Calculated properties

Ba2AlInSn2H2 in Pm was studied in DFT (r2SCAN), where its ΔE_mix vs. P3m1 BaInSnH and P3m1 BaAlSnH equals 1.471 meV/atom.